compound; space group; system; method; remark; result
monoclinic HfO2; P2_1/c; Mo_i defect, charge +1, spin 1/2, about C1 symmetry, nucleus: O with 4 Hf at 2.14 to 2.36 Å, 2.82 Å from the atom with the most spin; r2SCAN on HSE06 geometries; in a test radical the isotropic part was over 25% off the all-electron value; "¹⁷O isotropic hyperfine coupling constant -27.9 MHz; anisotropic ¹⁷O hyperfine coupling constant b (A∥ = a + 2b) -6.11 MHz"
loss of O⁻ from WOCl4(AsH3) on gas-phase electron attachment to leave neutral WCl4(AsH3); -; -; B2GP-PLYP-D3(BJ)//ωB97X-D3(BJ); not checked against measurements; thermodynamic threshold (T = 0 K) 4.73 eV
non-crystalline In-Ga oxide of metal composition In:Ga = 1:5; -; "In atom (neighbours O at 2.06, 2.11, 2.14, 2.14, 2.41 and 2.52 Å; nearest metal Ga at 2.92 Å; 3.45 Å from the defect) at interstitial H (charge 0; as H on metal; nearest metals Ga at 2.2 Å, Ga at 2.9 Å, In at 3.1 Å, Ga at 3.3 Å and Ga at 3.3 Å)"; r2SCAN; "a learned potential made the glass; the structure isn't a minimum in HSE06; this method's Ga and In couplings were 30 to 70% too small in two measured radicals; the isotropic part lacks core polarization; this form is never the stable one in HSE06"; "A_iso(¹¹⁵In) -11.1 MHz; A_min(¹¹⁵In) (hyperfine principal value of smallest magnitude) -10.5 MHz; A_mid(¹¹⁵In) (hyperfine principal value of intermediate magnitude) -11.2 MHz; ¹¹⁵In hyperfine interaction along the principal axis of strongest coupling -11.7 MHz"
polar orthorhombic (Pca21) ZrO2 with Sc on 6.25% of the cation sites and compensating vacancies on 1.56% of the O sites; -; clamped to the polar phase's (111) plane at +2% biaxial strain, in its own lowest orientation, one quasi-random Zr30Sc2O63 cell; r2SCAN+rVV10; not checked against measurements; energy difference from the polar Pca2_1 film, E − E_film(Pca2_1) 0.0 meV per formula unit
3C-SiC; F-43m; In migration by the interstitial mechanism, path: the lowest for long-range travel, charge +3; r2SCAN; not checked against measurements; "diffusion barrier at -1.5% volume change under isotropic (hydrostatic) strain 3.647 eV; diffusion barrier at +1.5% volume change under isotropic (hydrostatic) strain 3.538 eV; migration energy at +2% biaxial strain in the (001) plane for the most favorable orientation 3.292 eV; E_m under [110] uniaxial stress at -1% strain (most favourable orientation) 3.561 eV; E_m under [110] uniaxial stress at +1% strain (most favourable orientation) 3.438 eV"
α-Al2O3; R-3c; P on Al's site, charge +1, spin 1/2, about C3 symmetry, nucleus: O with 3 Al at 1.81 to 1.94 Å, 2.23 Å from the atom with the most spin, mean of 3 alike; HSE06; this charge is never the stable one; "¹⁷O isotropic hyperfine coupling constant -69.8 MHz; anisotropic ¹⁷O hyperfine coupling constant b (A∥ = a + 2b) -17.3 MHz; C_Q(¹⁷O) 2.17 MHz; electric field gradient asymmetry parameter 0.59; spin-up minus spin-down electron count in the atom's Voronoi cell 0.105 electrons; s-projected spin magnetization within the atom's PAW sphere 0.008 electrons"
fcc Cu; -; Co–vacancy pair moving on the Cu sublattice, path: the lowest for long-range travel; PBEsol; "a rival form or path lies close; this method missed its lab check"; "pressure derivative of the migration barrier, dE_m/dP 2.1 Å3; biaxial strain sensitivity of the activation energy for migration, (111) plane, tension positive, signed minimum over orientations -32 meV/%; biaxial strain sensitivity of the activation energy for migration, (111) plane, tension positive, signed maximum over orientations -25 meV/%; lowest (signed) strain coefficient of the migration energy among orientations, under uniaxial tension along [100] -70 meV/%; (∂E_m/∂ε)_max over orientations, uniaxial stress along [100], tension positive 29 meV/%"
Σ9 (111)/(-1-15)[1-10] asymmetric tilt grain boundary in rock-salt TiN; -; -; r2SCAN; a lower structure may exist; radius of the largest interstitial hole, to the nearest nucleus 2.15 Å
the gas-phase reaction Hf(CH3O)(MeCp)2(CH3) + SiH3OH → Hf(OSiH3)(CH3O)(MeCp)2 + CH4; -; "second reactant: a molecular model of a lone silanol, in its smallest model; surface modeled: silica"; ωB97M-V//ωB97X-D3(BJ); not checked against measurements; ΔH‡ (298 K, singlet path, vs. separated reactants) 24.6 kJ/mol
InGaZnO4; P2/m; Mn_Ga defect, Ga and Zn ordered in rows, charge +2, spin 1, about Cs symmetry, nucleus: O with 1 Mn at 1.67 Å and 2 Zn at 2.12 Å, 1.67 Å from the atom with the most spin; DD-PBE0 on HSE06 geometries; -; "¹⁷O isotropic hyperfine coupling constant -4.10 MHz; anisotropic ¹⁷O hyperfine coupling constant b (A∥ = a + 2b) -13.2 MHz; C_Q(¹⁷O) 7.31 MHz; spin-up minus spin-down electron count in the atom's Voronoi cell -0.018 electrons"
Y-doped polar orthorhombic HfO2 (Pca2₁) with Y on 6.25% of cation sites, compensating vacancies on 1.56% of O sites, and the dopants filling adjacent cation planes normal to b in turn; -; unstrained Hf30Y2O63 supercell; LDA; -; "a 5.196 Å; lattice constant b 4.992 Å; cell length c 5.022 Å"
hydrogen-terminated silicon (100)-(2×1) with one hydrogen atom at each end of every dimer; -; band of the antisymmetric Si-Cl stretch of Cl bonded to Si (2 modes per cell) at the reacting site after the step Si-H* + SiCl4 → Si-SiCl3* + HCl, in-plane cell area of 1.2 nm²; PBEsol; "not checked against measurements; the product may have lower forms; rough, from few k-points"; infrared band strength per cell, summed over the two in-plane axes 360 km/mol
aqueous cleavage of the Si-O bond of Si(OH)2(O⁻)-OSiH3 (a cluster model of SiO2 in an alkali) by HF; -; associative pathway, 3 additional explicit waters, etchant concentration 1 mol/L; DLPNO-CCSD(T)/CBS//B3LYP-D4 plus ωB97M-V/SMD solvation; this method missed its lab check; "Gibbs free energy barrier at 25 °C (largest rise from the reactants or any preceding minimum) 42.5 kJ/mol; log10 of the Eyring rate constant per bond (s⁻¹) at 25 °C and 1 M etchant 5.4"
gaseous TiCl(OH)2; -; name: chlorodihydroxotitanium; CCSD(T)//ωB97X-D3(BJ); "not checked against measurements; a ground state's spin is unsure"; "EA (adiabatic) 0.55 eV; vertical detachment energy of the anion 1.20 eV"
gaseous AlMe2(PH3)⁺; -; singlet, cation of: dimethyl(phosphine)aluminium; ωB97X-D3(BJ); -; zero-point energy correction 2.697 eV
Ga2O3 in the amorphous state; -; "Ga atom (bonded to 5 O; 3.93 Å from the defect) at an O vacancy holding one H (charge -1; as H on metal; the missing O was bonded to 3 Ga; nearest metals Ga at 1.7 Å, Ga at 1.8 Å, Ga at 2.5 Å, Ga at 3.0 Å and Ga at 3.7 Å)"; LAK on r2SCAN geometries; "such values missed their lab check; a learned potential made the glass; metals trap two of the electrons, and in HSE06 such forms are almost never as stable as charge +1"; quadrupole interaction constant C_Q of the ⁷¹Ga nucleus 12.2 MHz